First-principles data

ZnSiCl6 (space group R-3) | DFT (r2SCAN) | a-axis length: 5.946 Å | lattice parameter c: 16.06 Å
BiIn3O6 (bismuth indium oxide) (space group R3) | DFT-PBE | a-axis length: 5.715 Å | lattice parameter c: 14.99 Å
VCr2AlO6 (space group R3), Si substituting for Al, 1 in 4 | DFT-PBE (remark: not the ground state) | a-axis length: 4.983 Å | lattice parameter c: 13.55 Å | average bond length at the dopant site (6 nearest neighbors): 1.838 Å | ΔV_atom/V_atom: -0.137 %
Ru7B3 (ruthenium boride) (space group P63mc) | DFT (r2SCAN) | a-axis length: 7.468 Å | lattice parameter c: 4.711 Å [measured: a = 7.465, c = 4.715 Å (D10_2 (Fe3Th7 type))]
RuCuAl4 (space group R-3m) | DFT (LDA) | a-axis length: 4.048 Å | lattice parameter c: 20.14 Å
wurtzite SiGe (space group P63mc), Sb substituting for Ge, 1 in 18 | DFT (r2SCAN) | a-axis length: 3.931 Å | lattice parameter c: 6.454 Å | average bond length at the dopant site (4 nearest neighbors): 2.582 Å | ΔV_atom/V_atom: 1.496 %
ordered InSe0.25S0.75 (space group Pm), N_Se, site fraction 1/4 | DFT (r2SCAN) | a-axis length: 4.632 Å | length of lattice vector b: 3.971 Å | lattice parameter c: 10.72 Å | average bond length at the dopant site (3 nearest neighbors): 2.120 Å | ΔV_atom/V_atom: -3.852 %
HfMoCN (space group P3) | DFT-PBEsol | a-axis length: 5.261 Å | lattice parameter c: 5.833 Å
TiWN (titanium tungsten nitride) (space group P3m1) | DFT-PBEsol | a-axis length: 2.980 Å | lattice parameter c: 4.658 Å | density ρ: 11.39 g/cm3 | average nearest-neighbor distance ⟨d_NN⟩: 2.075 Å | min. internuclear distance: 2.057 Å
Ba2CuO2Se (space group P4/mmm) | DFT-PBE | a-axis length: 4.076 Å | lattice parameter c: 7.608 Å
ordered InAs0.8Sb0.2 (space group Cm) | DFT-PBEsol | a-axis length: 14.48 Å | length of lattice vector b: 4.371 Å | lattice parameter c: 10.70 Å | conventional-cell β: 119.6 deg
intermetallic NbNi2In (space group P4/mmm) | DFT-PBEsol | a-axis length: 3.133 Å | lattice parameter c: 6.022 Å | density ρ: 9.131 g/cm3 | average nearest-neighbor distance ⟨d_NN⟩: 2.629 Å | min. internuclear distance: 2.576 Å